Lu₂RuP [Amm2], cell parameters taken from La₂RuP by HSE → DOS near E_F (about ±0.2 eV) 0.509 states/eV per atom, mean Fermi speed 3.808 10⁵ m/s